DFT results

formula & space group & theory & result & measured \\
\hline
ThOS & P4/nmm & r²SCAN & ρ 8.68 g/cm³; energy above the lowest-energy combination of other phases -110 meV per atom; E_coh 7.27 eV/atom & density 8.78 g/cm³ (PbFCl type, X-ray density) \\
YBeSi & P63/mmc & PBE & ρ 4.00 g/cm³; energy above the lowest-energy combination of other phases -70 meV per atom; E_coh 4.83 eV/atom; density of states at the Fermi energy 0.44 per eV per atom & - \\
SnAsI & Pnma & rev-vdW-DF2 & ρ 5.23 g/cm³ & - \\
Ni3HgInS2 & R-3m & r²SCAN & ρ 8.08 g/cm³; energy above the lowest-energy combination of other phases 8 meV per atom; E_coh 3.64 eV/atom; density of states at the Fermi energy 0.41 per eV per atom & - \\
ThRuIn5 & P4/mmm & PBE & ρ 8.82 g/cm³; energy above the lowest-energy combination of other phases 11 meV per atom; E_coh 3.77 eV/atom; density of states at the Fermi energy 0.50 per eV per atom & - \\
Ca3PbSe & Pm-3m & r²SCAN+rVV10 & ρ 4.18 g/cm³; E_coh 3.59 eV/atom & - \\
chalcopyrite InGaP2 & I-42d & r²SCAN+rVV10 & ρ 4.53 g/cm³; energy above the lowest-energy combination of other phases 11 meV per atom; E_coh 3.62 eV/atom & - \\
CuGa2Ge2P5 & C2 & r²SCAN & ρ 4.27 g/cm³; energy above the lowest-energy combination of other phases 16 meV per atom; E_coh 3.72 eV/atom & - \\
LiLaI2 & R-3m & r²SCAN+rVV10 & ρ 5.64 g/cm³; energy above the lowest-energy combination of other phases 53 meV per atom; E_coh 3.47 eV/atom; density of states at the Fermi energy 0.29 per eV per atom & - \\
KSO2Cl & P21 & r²SCAN & ρ 1.99 g/cm³; E_coh 3.70 eV/atom & - \\
BaGe5 & Imma & r²SCAN & ρ 5.82 g/cm³; energy above the lowest-energy combination of other phases 123 meV per atom; E_coh 3.76 eV/atom; density of states at the Fermi energy 0.21 per eV per atom & - \\
fergusonite LaNbO4 & - & r²SCAN & ρ 5.85 g/cm³; energy above the lowest-energy combination of other phases -84 meV per atom; E_coh 7.05 eV/atom & density 5.906 g/cm³ (monoclinic, powder, X-ray density, XRD unit cell) \\
Li4PdH4 & I4/mmm & r²SCAN & ρ 2.79 g/cm³; energy above the lowest-energy combination of other phases 9 meV per atom; E_coh 2.65 eV/atom; density of states at the Fermi energy 0.04 per eV per atom & - \\
K3Ag3As2 & R-3m & r²SCAN+rVV10 & ρ 4.56 g/cm³; energy above the lowest-energy combination of other phases -31 meV per atom; E_coh 2.72 eV/atom & - \\
ScCu2Ga3 & P6/mmm & r²SCAN & ρ 6.89 g/cm³; E_coh 3.70 eV/atom; density of states at the Fermi energy 0.278 per eV per atom & - \\
PbSnS2 & R-3m & r²SCAN & ρ 6.32 g/cm³; energy above the lowest-energy combination of other phases 55 meV per atom; E_coh 3.52 eV/atom & PbSnS2 (teallite, Pnma): density 6.4 g/cm³ \\